DFT results

ordered Mg0.25Hg0.25Zn0.5S [#160] by optB88-vdW → electron effective mass m* 0.14 mₑ
SnC2N4 [#224] by r2SCAN → electron effective mass m* 1.15 mₑ
ScIn2S4Br [#12] by r2SCAN → electron effective mass m* 0.53 mₑ
KAlTe2 [#5] by r2SCAN → electron effective mass m* 0.76 mₑ
FrCsAt2 [#123] by optB86b-vdW → electron effective mass m* 0.21 mₑ
BeMg2ZnSeTe3 [#38] by PBEsol → electron effective mass m* 0.16 mₑ
CaCd2Al2Se6 [#1] by r2SCAN+D3(BJ) → electron effective mass m* 0.25 mₑ
ordered K0.5Na0.5CaFBr2 [#38] by r2SCAN → electron effective mass m* 0.40 mₑ
AgGaP2Se6 [#5] by HSE06+D3(BJ) → electron effective mass m* 0.23 mₑ
NaAgCl6 [#148] by M11-L (remark: doubtful: the gap is so narrow that the bands may be inverted) → electron effective mass m* 2.97 mₑ
Ta2W2O11 [R-3m] by r2SCAN+D3(BJ) → electron effective mass m* 0.71 mₑ
Sc5AgS8 [#216] by r2SCAN → electron effective mass m* 0.67 mₑ
SrV2PdSe8 [#147] by PBEsol (remark: doubtful: the gap is so narrow that the bands may be inverted) → electron effective mass m* 0.48 mₑ
K2PBr5 [C2] by LDA (remark: doubtful) → electron effective mass m* 0.85 mₑ
LuSnSbTe4 [#160] by optPBE-vdW → electron effective mass m* 0.21 mₑ
NaCa2InCl6 [#146] by HLE17 → electron effective mass m* 1.28 mₑ
Tl2ThSnS4 [#10] by PBEsol → electron effective mass m* 0.33 mₑ
Au3TaTe4 [#215] by mBJ (remark: doubtful) → electron effective mass m* 1.26 mₑ
Ga3SeS2 [#2] by rVV10 (remark: doubtful: it relaxed to a cell whose proportions differ from the given one's by over 8%) → electron effective mass m* 0.13 mₑ
Ca2Al2Se5 [#46] by r2SCAN → electron effective mass m* 0.40 mₑ
CsZnSbBrCl5 [#1] by r2SCAN → electron effective mass m* 1.42 mₑ
CsRbLi4Cl6 [#12] by r2SCAN → electron effective mass m* 0.44 mₑ
Mg4Bi2AsPO12 [#38] by PBEsol → electron effective mass m* 0.78 mₑ
SrLaPS [#160] by PBEsol → electron effective mass m* 0.34 mₑ
RbY2TlS4 [#187] by HSE06 (remark: doubtful) → electron effective mass m* 1.72 mₑ
Zr2Ti2Pd3PtSi4 [#42] by r2SCAN+D3(BJ) → electron effective mass m* 0.97 mₑ
BaSrAuBi [#216] by r2SCAN → electron effective mass m* 0.15 mₑ
Rb6OPo2 [#164] by r2SCAN → electron effective mass m* 0.24 mₑ
ZnIn2SiO6 [#146] by PBEsol → electron effective mass m* 0.23 mₑ
ScSnIO6 [#149] by mBJ → electron effective mass m* 1.03 mₑ
In3Al4SbAs6 [Cm] by PBEsol → electron effective mass m* 0.05 mₑ
BeHgSn2As4 [#121] by LMBJ → electron effective mass m* 0.04 mₑ